Computed values

HSE run on C (#227), defect pair of a carbon self-interstitial and a magnesium substitutional, charge -1, spin 1/2, about Cs symmetry, nucleus: Mg with 11 C at 1.88 to 2.58 Å, part of the defect, 3.57 Å from the atom with the most spin (remark: the isotropic part lacks core polarization) finished: principal value of A(²⁵Mg) with the lowest magnitude = 0.00 MHz, magnesium-25 hyperfine interaction along the principal axis of second-strongest coupling = -0.18 MHz, principal value of A(²⁵Mg) with the greatest magnitude = -0.25 MHz